Simulation summary

ZrHfTi<sub>2</sub>O<sub>8</sub> (P2, #3) by GW (G0W0@PBE) -> calculated band-gap energy 4.37 eV